{"formula": "F-terminated Si(100)-(2×1) (one F per dimer atom)", "case": "I atom (in H2ISi; bonded to Si) of reacted SiH2I2 (split into FH2ISi (with F from the slab, with no bond to the surface) and I (on Si)), adsorbed at an areal density of 0.85/nm²", "xc": "r2SCAN+rVV10", "remark": "other products may be lower", "r(I-Si) [Å]": 2.43, "vertical offset Δz from the highest non-H atom of the pre-adsorption surface [Å]": 1.6}